Relaxed structures from a DFT study of Mn at the coincidence interface of Rh(111) with bcc Ta(110)

They can include metastable forms and reference structures, such as a clean host or a free molecule. Learned potentials proposed many of the starting structures, and made any amorphous part.

A periodic cell (MnRh83Ta40, net moment 2.5 μB), relaxed in r2SCAN with the first 22 atoms held:
124
Lattice="-4.0309 6.9817 0 -6.7181 -6.9817 0 -1.6862 0.5122 24.852" pbc="T T T"
Ta -6.962 -2.056 20.617
Ta -7.423 0.761 20.642
Ta -2.049 0.761 20.642
Ta -5.618 4.926 20.617
Ta -9.33 -3.496 20.652
Ta -9.821 -0.754 20.651
Ta -4.446 -0.754 20.651
Ta -10.343 2.073 20.652
Ta -4.969 2.073 20.652
Ta -7.986 3.486 20.652
Rh -5.959 -2.443 22.842
Rh -4.616 4.539 22.842
Rh -7.479 -4.71 22.873
Rh -8.701 -2.368 22.888
Rh -7.414 -0.171 22.936
Rh -8.74 2.199 22.877
Rh -3.366 2.199 22.877
Rh -6.136 2.272 22.873
Rh -7.358 4.614 22.888
Rh -6.07 6.811 22.936
Rh -10.134 -0.016 22.974
Rh -4.759 -0.016 22.974
Rh -7.064 -6.052 0.292
Rh -8.378 -3.725 0.293
Rh -5.701 -3.698 0.27
Rh -9.741 -1.395 0.298
Rh -7.085 -1.363 0.311
Rh -4.366 -1.393 0.3
Rh -1.71 -1.363 0.313
Rh -5.721 0.928 0.297
Rh -8.422 0.978 0.315
Rh -3.048 0.978 0.315
Rh -7.035 3.257 0.295
Rh -4.358 3.283 0.27
Rh -7.052 -4.484 2.479
Rh -8.404 -2.162 2.483
Rh -5.718 -2.16 2.483
Rh -3.029 -2.162 2.483
Rh -9.752 0.169 2.481
Rh -7.068 0.173 2.489
Rh -4.374 0.168 2.49
Rh -1.688 0.175 2.484
Rh -8.4 2.508 2.483
Rh -5.709 2.497 2.476
Rh -3.024 2.509 2.48
Rh -4.374 4.823 2.487
Rh -5.714 -5.262 4.672
Rh -7.061 -2.938 4.678
Rh -4.37 -2.937 4.68
Rh -8.396 -0.605 4.665
Rh -5.716 -0.61 4.673
Rh -3.03 -0.605 4.666
Rh -7.055 1.723 4.675
Rh -4.371 1.716 4.661
Rh -1.683 1.721 4.675
Rh -5.714 4.045 4.676
Rh -3.028 4.044 4.679
Rh -4.371 6.373 4.675
Rh -7.059 -6.042 6.869
Rh -8.415 -3.712 6.878
Rh -5.716 -3.723 6.869
Rh -9.745 -1.384 6.867
Rh -7.055 -1.391 6.861
Rh -4.365 -1.378 6.864
Rh -8.397 0.941 6.865
Rh -5.709 0.945 6.864
Rh -3.025 0.943 6.867
Rh -7.058 3.272 6.871
Rh -4.375 3.267 6.869
Rh -5.707 5.59 6.861
Rh -5.693 -2.192 9.034
Rh -7.037 0.141 9.034
Rh -1.648 0.132 9.034
Rh -9.748 0.177 9.049
Rh -4.372 0.183 9.049
Mn -4.348 4.779 9.049
Rh -7.083 -4.473 9.056
Rh -3.029 -2.155 9.053
Rh -8.391 -2.143 9.059
Rh -8.409 2.489 9.081
Rh -5.741 2.512 9.05
Rh -3.041 2.491 9.083
Rh -5.664 -0.684 11.23
Rh -3.003 -0.542 11.246
Rh -4.318 6.265 11.244
Rh -4.284 -2.983 11.345
Rh -7.045 -2.907 11.324
Rh -8.389 -0.545 11.254
Rh -9.838 1.731 11.339
Rh -7.095 1.661 11.314
Rh -4.463 1.739 11.34
Rh -1.708 1.658 11.312
Rh -5.707 4.071 11.324
Rh -9.642 -2.988 11.36
Ta -7.822 -4.146 13.547
Ta -11.347 0.095 13.546
Ta -5.974 0.086 13.546
Ta -6.478 2.831 13.545
Ta -5.454 -2.739 13.556
Ta -8.373 -1.424 13.564
Ta -2.994 -1.425 13.558
Ta -8.837 1.389 13.577
Ta -3.461 1.385 13.574
Ta -4.115 4.242 13.554
Ta -6.337 -4.867 15.937
Ta -9.322 -3.463 15.923
Ta -6.896 -2.081 15.924
Ta -9.854 -0.672 15.914
Ta -4.478 -0.674 15.913
Ta -7.417 0.72 15.928
Ta -2.045 0.722 15.931
Ta -4.992 2.116 15.935
Ta -7.978 3.518 15.924
Ta -5.553 4.906 15.921
Ta -7.818 -4.182 18.28
Ta -5.43 -2.779 18.26
Ta -8.38 -1.382 18.271
Ta -3.006 -1.382 18.271
Ta -11.32 0.012 18.286
Ta -5.944 0.012 18.285
Ta -8.9 1.416 18.279
Ta -3.526 1.417 18.277
Ta -6.475 2.8 18.28
Ta -4.087 4.204 18.258

A periodic cell (MnRh83Ta40, net moment 2.3 μB), relaxed in r2SCAN with the first 22 atoms held:
124
Lattice="-4.0309 6.9817 0 -6.7181 -6.9817 0 -1.6862 0.5122 24.852" pbc="T T T"
Ta -6.962 -2.056 20.617
Ta -7.423 0.761 20.642
Ta -2.049 0.761 20.642
Ta -5.618 4.926 20.617
Ta -9.33 -3.496 20.652
Ta -9.821 -0.754 20.651
Ta -4.446 -0.754 20.651
Ta -10.343 2.073 20.652
Ta -4.969 2.073 20.652
Ta -7.986 3.486 20.652
Rh -5.959 -2.443 22.842
Rh -4.616 4.539 22.842
Rh -7.479 -4.71 22.873
Rh -8.701 -2.368 22.888
Rh -7.414 -0.171 22.936
Rh -8.74 2.199 22.877
Rh -3.366 2.199 22.877
Rh -6.136 2.272 22.873
Rh -7.358 4.614 22.888
Rh -6.07 6.811 22.936
Rh -10.134 -0.016 22.974
Rh -4.759 -0.016 22.974
Rh -7.06 -6.046 0.295
Rh -8.374 -3.719 0.298
Rh -5.697 -3.693 0.269
Rh -9.737 -1.389 0.298
Rh -7.08 -1.357 0.313
Rh -4.362 -1.389 0.298
Rh -1.705 -1.357 0.313
Rh -5.716 0.935 0.294
Rh -8.416 0.984 0.315
Rh -3.043 0.984 0.315
Rh -7.029 3.264 0.294
Rh -4.353 3.29 0.269
Rh -7.042 -4.474 2.485
Rh -8.395 -2.151 2.484
Rh -3.02 -2.151 2.486
Rh -5.708 -2.147 2.482
Rh -9.742 0.178 2.482
Rh -7.056 0.184 2.488
Rh -4.368 0.177 2.482
Rh -1.682 0.183 2.485
Rh -8.389 2.518 2.481
Rh -5.701 2.508 2.477
Rh -3.019 2.516 2.485
Rh -4.366 4.834 2.486
Rh -5.705 -5.245 4.663
Rh -7.047 -2.929 4.666
Rh -4.36 -2.924 4.681
Rh -8.387 -0.594 4.674
Rh -5.704 -0.595 4.675
Rh -3.016 -0.594 4.677
Rh -7.044 1.734 4.673
Rh -4.353 1.739 4.661
Rh -1.67 1.734 4.672
Rh -5.704 4.057 4.678
Rh -3.014 4.061 4.68
Rh -4.358 6.387 4.678
Rh -7.039 -6.014 6.863
Rh -8.391 -3.696 6.873
Rh -5.704 -3.705 6.868
Rh -9.719 -1.364 6.868
Rh -7.038 -1.369 6.865
Rh -4.357 -1.367 6.871
Rh -8.379 0.957 6.867
Rh -5.7 0.96 6.862
Rh -3.012 0.96 6.862
Rh -7.051 3.28 6.877
Rh -4.356 3.275 6.869
Rh -5.693 5.609 6.867
Rh -5.683 -2.162 9.033
Rh -9.74 0.194 9.05
Mn -7.012 0.176 9.036
Rh -1.638 0.168 9.036
Rh -4.33 4.816 9.038
Rh -7.064 -4.447 9.053
Rh -8.378 -2.11 9.056
Rh -3.009 -2.125 9.059
Rh -4.348 0.204 9.052
Rh -8.398 2.497 9.077
Rh -5.726 2.525 9.053
Rh -3.029 2.501 9.079
Rh -5.629 -0.659 11.229
Rh -4.288 6.319 11.236
Rh -9.645 -2.953 11.339
Rh -4.266 -2.952 11.338
Rh -7.038 -2.871 11.323
Rh -8.338 -0.51 11.269
Rh -2.977 -0.518 11.264
Rh -7.068 1.685 11.306
Rh -1.703 1.688 11.306
Rh -9.811 1.764 11.338
Rh -4.45 1.761 11.345
Rh -5.696 4.104 11.327
Ta -7.835 -4.167 13.546
Ta -5.475 -2.76 13.549
Ta -11.38 0.066 13.549
Ta -6.019 0.067 13.545
Ta -6.503 2.815 13.548
Ta -8.412 -1.448 13.559
Ta -3.026 -1.446 13.559
Ta -8.865 1.37 13.584
Ta -3.483 1.367 13.58
Ta -4.136 4.215 13.551
Ta -6.355 -4.882 15.942
Ta -9.339 -3.479 15.919
Ta -6.913 -2.096 15.921
Ta -9.874 -0.69 15.918
Ta -4.5 -0.688 15.912
Ta -7.436 0.703 15.929
Ta -2.061 0.704 15.929
Ta -5.011 2.101 15.937
Ta -7.997 3.504 15.92
Ta -5.57 4.885 15.922
Ta -7.827 -4.189 18.28
Ta -5.439 -2.786 18.259
Ta -8.388 -1.391 18.272
Ta -3.015 -1.39 18.27
Ta -11.328 0.003 18.287
Ta -5.952 0.004 18.285
Ta -8.909 1.409 18.28
Ta -3.535 1.409 18.278
Ta -6.483 2.792 18.279
Ta -4.095 4.196 18.259

A periodic cell (MnRh83Ta40, net moment 2.5 μB), relaxed in r2SCAN with the first 22 atoms held:
124
Lattice="-4.0309 6.9817 0 -6.7181 -6.9817 0 -1.6862 0.5122 24.852" pbc="T T T"
Ta -6.962 -2.056 20.617
Ta -7.423 0.761 20.642
Ta -2.049 0.761 20.642
Ta -5.618 4.926 20.617
Ta -9.33 -3.496 20.652
Ta -9.821 -0.754 20.651
Ta -4.446 -0.754 20.651
Ta -10.343 2.073 20.652
Ta -4.969 2.073 20.652
Ta -7.986 3.486 20.652
Rh -5.959 -2.443 22.842
Rh -4.616 4.539 22.842
Rh -7.479 -4.71 22.873
Rh -8.701 -2.368 22.888
Rh -7.414 -0.171 22.936
Rh -8.74 2.199 22.877
Rh -3.366 2.199 22.877
Rh -6.136 2.272 22.873
Rh -7.358 4.614 22.888
Rh -6.07 6.811 22.936
Rh -10.134 -0.016 22.974
Rh -4.759 -0.016 22.974
Rh -7.063 -6.043 0.293
Rh -8.376 -3.715 0.295
Rh -5.7 -3.689 0.268
Rh -9.739 -1.385 0.298
Rh -7.083 -1.354 0.312
Rh -4.365 -1.385 0.297
Rh -1.709 -1.353 0.313
Rh -5.719 0.938 0.294
Rh -8.42 0.988 0.313
Rh -3.046 0.986 0.318
Rh -7.032 3.267 0.295
Rh -4.357 3.293 0.269
Rh -7.048 -4.466 2.476
Rh -8.4 -2.144 2.488
Rh -5.715 -2.143 2.482
Rh -3.026 -2.145 2.485
Rh -9.746 0.186 2.481
Rh -7.063 0.192 2.483
Rh -4.376 0.184 2.486
Rh -1.686 0.192 2.491
Rh -8.397 2.524 2.482
Rh -5.706 2.515 2.479
Rh -3.023 2.525 2.48
Rh -4.371 4.839 2.482
Rh -5.71 -5.239 4.672
Rh -7.056 -2.915 4.676
Rh -4.368 -2.915 4.679
Rh -8.397 -0.586 4.675
Rh -5.705 -0.581 4.664
Rh -3.024 -0.586 4.674
Rh -7.053 1.742 4.674
Rh -4.365 1.747 4.672
Rh -1.679 1.74 4.664
Rh -5.711 4.068 4.678
Rh -3.023 4.068 4.677
Rh -4.371 6.399 4.663
Rh -7.053 -6.009 6.862
Rh -8.404 -3.68 6.87
Rh -5.717 -3.695 6.873
Rh -9.732 -1.361 6.864
Rh -7.05 -1.364 6.861
Rh -4.363 -1.356 6.861
Rh -8.395 0.965 6.871
Rh -5.707 0.972 6.864
Rh -3.016 0.968 6.866
Rh -7.059 3.297 6.873
Rh -4.362 3.29 6.868
Rh -5.699 5.625 6.862
Rh -5.684 -2.154 9.034
Rh -9.733 0.205 9.048
Rh -7.028 0.177 9.036
Rh -4.373 0.205 9.049
Rh -1.645 0.185 9.035
Rh -4.35 4.814 9.036
Rh -7.081 -4.427 9.053
Mn -8.391 -2.112 9.066
Rh -3.015 -2.109 9.055
Rh -8.411 2.517 9.081
Rh -5.729 2.546 9.057
Rh -3.037 2.52 9.077
Rh -5.661 -0.64 11.217
Rh -4.306 6.343 11.211
Rh -9.663 -2.917 11.332
Rh -4.29 -2.928 11.326
Rh -7.057 -2.847 11.342
Rh -8.38 -0.479 11.287
Rh -3.002 -0.488 11.264
Rh -7.1 1.715 11.303
Rh -1.724 1.721 11.299
Rh -5.712 4.128 11.338
Rh -9.838 1.794 11.362
Rh -4.465 1.787 11.359
Ta -11.368 0.056 13.544
Ta -5.995 0.061 13.547
Ta -6.482 2.806 13.546
Ta -7.82 -4.189 13.553
Ta -5.465 -2.767 13.552
Ta -8.382 -1.466 13.563
Ta -3.014 -1.453 13.555
Ta -8.85 1.361 13.585
Ta -3.477 1.364 13.584
Ta -4.123 4.215 13.552
Ta -6.344 -4.89 15.943
Ta -9.332 -3.486 15.919
Ta -6.904 -2.102 15.924
Ta -9.864 -0.699 15.912
Ta -4.489 -0.695 15.914
Ta -7.427 0.698 15.929
Ta -2.052 0.698 15.929
Ta -5.004 2.096 15.942
Ta -7.989 3.497 15.918
Ta -5.567 4.88 15.925
Ta -7.823 -4.192 18.28
Ta -5.435 -2.789 18.259
Ta -8.385 -1.393 18.27
Ta -3.011 -1.393 18.27
Ta -11.323 0 18.286
Ta -5.949 0.001 18.286
Ta -8.906 1.405 18.279
Ta -3.531 1.407 18.279
Ta -6.48 2.789 18.279
Ta -4.092 4.193 18.259

A periodic cell (MnRh83Ta40, net moment 2.5 μB), relaxed in r2SCAN with the first 22 atoms held:
124
Lattice="-4.0309 6.9817 0 -6.7181 -6.9817 0 -1.6862 0.5122 24.852" pbc="T T T"
Ta -6.962 -2.056 20.617
Ta -7.423 0.761 20.642
Ta -2.049 0.761 20.642
Ta -5.618 4.926 20.617
Ta -9.33 -3.496 20.652
Ta -9.821 -0.754 20.651
Ta -4.446 -0.754 20.651
Ta -10.343 2.073 20.652
Ta -4.969 2.073 20.652
Ta -7.986 3.486 20.652
Rh -5.959 -2.443 22.842
Rh -4.616 4.539 22.842
Rh -7.479 -4.71 22.873
Rh -8.701 -2.368 22.888
Rh -7.414 -0.171 22.936
Rh -8.74 2.199 22.877
Rh -3.366 2.199 22.877
Rh -6.136 2.272 22.873
Rh -7.358 4.614 22.888
Rh -6.07 6.811 22.936
Rh -10.134 -0.016 22.974
Rh -4.759 -0.016 22.974
Rh -7.07 -6.044 0.294
Rh -8.384 -3.716 0.294
Rh -5.708 -3.69 0.27
Rh -9.746 -1.386 0.298
Rh -7.09 -1.354 0.31
Rh -4.371 -1.386 0.298
Rh -1.715 -1.356 0.316
Rh -5.726 0.938 0.294
Rh -8.428 0.986 0.313
Rh -3.054 0.987 0.314
Rh -7.04 3.266 0.295
Rh -4.364 3.292 0.271
Rh -7.062 -4.469 2.481
Rh -8.41 -2.146 2.482
Rh -5.729 -2.143 2.483
Rh -3.042 -2.147 2.489
Rh -9.759 0.184 2.481
Rh -7.075 0.189 2.485
Rh -4.386 0.184 2.484
Rh -1.701 0.189 2.483
Rh -8.409 2.521 2.479
Rh -5.718 2.512 2.478
Rh -3.035 2.522 2.48
Rh -4.382 4.84 2.491
Rh -5.727 -5.241 4.667
Rh -7.073 -2.918 4.678
Rh -4.379 -2.914 4.669
Rh -8.415 -0.589 4.675
Rh -5.728 -0.59 4.676
Rh -3.038 -0.585 4.675
Rh -7.07 1.741 4.673
Rh -4.382 1.742 4.672
Rh -1.694 1.743 4.671
Rh -5.729 4.063 4.677
Rh -3.046 4.068 4.666
Rh -4.385 6.391 4.667
Rh -7.074 -6.007 6.86
Rh -8.417 -3.693 6.874
Rh -5.734 -3.7 6.862
Rh -9.758 -1.361 6.866
Rh -7.069 -1.372 6.87
Rh -4.38 -1.359 6.864
Rh -8.421 0.967 6.868
Rh -5.729 0.97 6.865
Rh -3.034 0.971 6.865
Rh -7.082 3.294 6.867
Rh -4.384 3.289 6.867
Rh -5.721 5.614 6.865
Rh -5.718 -2.172 9.036
Rh -9.776 0.225 9.048
Rh -7.056 0.178 9.038
Rh -4.394 0.214 9.047
Rh -1.682 0.186 9.036
Rh -4.364 4.82 9.035
Mn -7.107 -4.441 9.08
Rh -8.408 -2.12 9.05
Rh -3.045 -2.121 9.052
Rh -8.425 2.518 9.072
Rh -5.757 2.539 9.058
Rh -3.066 2.505 9.079
Rh -5.703 -0.639 11.215
Rh -4.361 6.347 11.211
Rh -4.328 -2.937 11.315
Rh -7.087 -2.847 11.349
Rh -8.423 -0.491 11.266
Rh -3.053 -0.501 11.259
Rh -7.133 1.7 11.315
Rh -1.769 1.696 11.334
Rh -2.97 4.049 11.31
Rh -5.744 4.12 11.324
Rh -9.881 1.79 11.373
Rh -4.495 1.782 11.374
Ta -5.972 0.074 13.55
Ta -6.463 2.811 13.547
Ta -4.109 4.228 13.544
Ta -7.798 -4.175 13.553
Ta -5.45 -2.75 13.555
Ta -8.367 -1.446 13.558
Ta -2.991 -1.444 13.553
Ta -11.342 0.068 13.552
Ta -8.837 1.377 13.581
Ta -3.459 1.376 13.589
Ta -6.331 -4.881 15.945
Ta -9.32 -3.477 15.919
Ta -6.895 -2.092 15.923
Ta -9.848 -0.689 15.913
Ta -4.474 -0.688 15.912
Ta -7.413 0.706 15.934
Ta -2.039 0.706 15.929
Ta -4.989 2.102 15.943
Ta -7.976 3.503 15.919
Ta -5.552 4.888 15.92
Ta -7.817 -4.188 18.281
Ta -5.429 -2.784 18.259
Ta -8.379 -1.39 18.271
Ta -3.004 -1.388 18.271
Ta -11.317 0.005 18.286
Ta -5.942 0.004 18.287
Ta -8.899 1.41 18.28
Ta -3.525 1.41 18.279
Ta -6.473 2.794 18.28
Ta -4.085 4.197 18.259

A periodic cell (MnRh83Ta40, net moment 2.2 μB), relaxed in r2SCAN with the first 22 atoms held:
124
Lattice="-4.0309 6.9817 0 -6.7181 -6.9817 0 -1.6862 0.5122 24.852" pbc="T T T"
Ta -6.962 -2.056 20.617
Ta -7.423 0.761 20.642
Ta -2.049 0.761 20.642
Ta -5.618 4.926 20.617
Ta -9.33 -3.496 20.652
Ta -9.821 -0.754 20.651
Ta -4.446 -0.754 20.651
Ta -10.343 2.073 20.652
Ta -4.969 2.073 20.652
Ta -7.986 3.486 20.652
Rh -5.959 -2.443 22.842
Rh -4.616 4.539 22.842
Rh -7.479 -4.71 22.873
Rh -8.701 -2.368 22.888
Rh -7.414 -0.171 22.936
Rh -8.74 2.199 22.877
Rh -3.366 2.199 22.877
Rh -6.136 2.272 22.873
Rh -7.358 4.614 22.888
Rh -6.07 6.811 22.936
Rh -10.134 -0.016 22.974
Rh -4.759 -0.016 22.974
Rh -7.071 -6.046 0.293
Rh -8.384 -3.717 0.295
Rh -5.709 -3.692 0.272
Rh -9.746 -1.388 0.299
Rh -7.091 -1.356 0.312
Rh -4.371 -1.388 0.298
Rh -1.715 -1.357 0.311
Rh -5.726 0.936 0.294
Rh -8.429 0.985 0.316
Rh -3.054 0.985 0.315
Rh -7.04 3.264 0.295
Rh -4.364 3.29 0.269
Rh -7.064 -4.473 2.481
Rh -8.413 -2.148 2.486
Rh -5.728 -2.146 2.483
Rh -3.038 -2.148 2.483
Rh -9.761 0.179 2.483
Rh -7.075 0.185 2.483
Rh -4.386 0.18 2.486
Rh -1.7 0.185 2.483
Rh -8.409 2.52 2.487
Rh -5.716 2.51 2.477
Rh -3.037 2.52 2.481
Rh -4.384 4.835 2.485
Rh -5.729 -5.245 4.67
Rh -7.072 -2.919 4.678
Rh -4.385 -2.926 4.67
Rh -8.414 -0.591 4.676
Rh -5.727 -0.591 4.672
Rh -3.041 -0.592 4.673
Rh -7.074 1.74 4.662
Rh -4.384 1.737 4.672
Rh -1.692 1.74 4.665
Rh -5.73 4.06 4.679
Rh -3.041 4.059 4.681
Rh -4.386 6.39 4.676
Rh -7.077 -6.016 6.861
Rh -8.424 -3.694 6.873
Rh -5.73 -3.706 6.869
Rh -9.756 -1.363 6.868
Rh -7.062 -1.366 6.864
Rh -4.384 -1.36 6.863
Rh -8.412 0.968 6.862
Rh -5.728 0.961 6.863
Rh -3.044 0.958 6.864
Rh -7.082 3.289 6.87
Rh -4.391 3.272 6.876
Rh -5.728 5.613 6.869
Rh -5.715 -2.163 9.03
Rh -3.045 -2.103 9.047
Rh -7.057 0.168 9.035
Rh -1.669 0.179 9.037
Rh -4.368 4.813 9.039
Rh -7.106 -4.453 9.056
Rh -8.407 -2.114 9.055
Rh -9.77 0.208 9.052
Mn -4.396 0.217 9.051
Rh -8.43 2.513 9.078
Rh -5.753 2.53 9.055
Rh -3.064 2.503 9.084
Rh -5.698 -0.638 11.218
Rh -4.36 6.331 11.228
Rh -7.083 -2.865 11.326
Rh -4.317 -2.928 11.307
Rh -8.42 -0.498 11.268
Rh -3.064 -0.495 11.26
Rh -7.119 1.697 11.308
Rh -1.761 1.692 11.317
Rh -5.74 4.119 11.327
Rh -2.972 4.05 11.316
Rh -9.867 1.774 11.363
Rh -4.491 1.785 11.384
Ta -7.802 -4.165 13.543
Ta -5.444 -2.747 13.547
Ta -2.979 -1.442 13.55
Ta -6.461 2.809 13.547
Ta -4.108 4.235 13.548
Ta -8.364 -1.439 13.557
Ta -11.336 0.078 13.556
Ta -5.964 0.073 13.552
Ta -8.835 1.383 13.583
Ta -3.456 1.378 13.594
Ta -6.332 -4.876 15.943
Ta -9.317 -3.473 15.918
Ta -6.89 -2.091 15.919
Ta -9.846 -0.686 15.915
Ta -4.469 -0.687 15.91
Ta -7.412 0.709 15.927
Ta -2.037 0.711 15.931
Ta -4.988 2.107 15.943
Ta -7.973 3.507 15.918
Ta -5.549 4.893 15.921
Ta -7.816 -4.185 18.28
Ta -5.428 -2.783 18.258
Ta -8.377 -1.387 18.269
Ta -3.003 -1.387 18.27
Ta -11.316 0.007 18.287
Ta -5.941 0.007 18.285
Ta -8.898 1.412 18.28
Ta -3.524 1.412 18.279
Ta -6.472 2.796 18.28
Ta -4.084 4.199 18.259

A periodic cell (MnRh83Ta40, net moment 2.5 μB), relaxed in r2SCAN with the first 22 atoms held:
124
Lattice="-4.0309 6.9817 0 -6.7181 -6.9817 0 -1.6862 0.5122 24.852" pbc="T T T"
Ta -6.962 -2.056 20.617
Ta -7.423 0.761 20.642
Ta -2.049 0.761 20.642
Ta -5.618 4.926 20.617
Ta -9.33 -3.496 20.652
Ta -9.821 -0.754 20.651
Ta -4.446 -0.754 20.651
Ta -10.343 2.073 20.652
Ta -4.969 2.073 20.652
Ta -7.986 3.486 20.652
Rh -5.959 -2.443 22.842
Rh -4.616 4.539 22.842
Rh -7.479 -4.71 22.873
Rh -8.701 -2.368 22.888
Rh -7.414 -0.171 22.936
Rh -8.74 2.199 22.877
Rh -3.366 2.199 22.877
Rh -6.136 2.272 22.873
Rh -7.358 4.614 22.888
Rh -6.07 6.811 22.936
Rh -10.134 -0.016 22.974
Rh -4.759 -0.016 22.974
Rh -7.07 -6.05 0.293
Rh -8.384 -3.722 0.295
Rh -5.707 -3.696 0.269
Rh -9.746 -1.392 0.297
Rh -7.09 -1.361 0.311
Rh -4.372 -1.392 0.301
Rh -1.716 -1.361 0.311
Rh -5.727 0.931 0.294
Rh -8.428 0.981 0.315
Rh -3.054 0.98 0.315
Rh -7.04 3.261 0.296
Rh -4.363 3.286 0.27
Rh -7.061 -4.481 2.476
Rh -8.413 -2.156 2.483
Rh -5.729 -2.155 2.487
Rh -3.036 -2.156 2.49
Rh -9.76 0.172 2.484
Rh -7.074 0.179 2.486
Rh -4.386 0.172 2.482
Rh -1.698 0.179 2.483
Rh -8.409 2.511 2.481
Rh -5.717 2.501 2.477
Rh -3.034 2.511 2.483
Rh -4.381 4.828 2.482
Rh -5.728 -5.255 4.67
Rh -7.066 -2.927 4.666
Rh -4.383 -2.932 4.678
Rh -8.414 -0.604 4.676
Rh -5.726 -0.6 4.676
Rh -3.039 -0.606 4.665
Rh -7.068 1.727 4.674
Rh -4.382 1.727 4.669
Rh -1.695 1.727 4.671
Rh -3.04 4.05 4.677
Rh -5.731 4.052 4.668
Rh -4.384 6.379 4.675
Rh -7.079 -6.03 6.868
Rh -8.424 -3.706 6.864
Rh -5.734 -3.715 6.862
Rh -9.757 -1.383 6.873
Rh -7.064 -1.383 6.863
Rh -4.377 -1.376 6.868
Rh -8.416 0.951 6.865
Rh -5.723 0.958 6.866
Rh -3.042 0.955 6.861
Rh -7.077 3.282 6.868
Rh -4.382 3.264 6.867
Rh -5.724 5.597 6.864
Rh -7.094 -4.458 9.048
Rh -5.717 -2.19 9.033
Rh -7.051 0.162 9.037
Rh -4.4 0.197 9.049
Rh -1.682 0.165 9.035
Rh -4.357 4.783 9.035
Rh -8.413 -2.14 9.053
Rh -3.034 -2.134 9.055
Rh -9.775 0.187 9.052
Rh -8.435 2.492 9.079
Rh -5.766 2.51 9.054
Mn -3.057 2.481 9.092
Rh -5.709 -0.676 11.222
Rh -4.358 6.308 11.228
Rh -4.31 -2.965 11.323
Rh -7.089 -2.901 11.319
Rh -8.423 -0.525 11.256
Rh -3.049 -0.512 11.253
Rh -7.127 1.673 11.318
Rh -1.743 1.673 11.326
Rh -2.971 4.012 11.345
Rh -5.729 4.089 11.316
Rh -9.868 1.742 11.361
Rh -4.507 1.739 11.378
Ta -5.45 -2.74 13.547
Ta -5.963 0.086 13.547
Ta -6.466 2.828 13.546
Ta -7.801 -4.156 13.557
Ta -8.362 -1.435 13.557
Ta -2.989 -1.431 13.552
Ta -11.339 0.086 13.554
Ta -8.83 1.385 13.582
Ta -3.449 1.392 13.586
Ta -4.111 4.244 13.561
Ta -6.328 -4.871 15.943
Ta -9.316 -3.467 15.927
Ta -6.891 -2.082 15.922
Ta -9.846 -0.679 15.914
Ta -4.471 -0.678 15.909
Ta -7.411 0.716 15.929
Ta -2.037 0.716 15.931
Ta -4.988 2.112 15.939
Ta -7.973 3.514 15.92
Ta -5.551 4.899 15.923
Ta -7.816 -4.184 18.282
Ta -5.428 -2.781 18.258
Ta -8.377 -1.385 18.271
Ta -3.003 -1.384 18.27
Ta -11.316 0.009 18.287
Ta -5.942 0.009 18.285
Ta -8.897 1.414 18.279
Ta -3.525 1.415 18.28
Ta -6.473 2.799 18.279
Ta -4.085 4.201 18.26
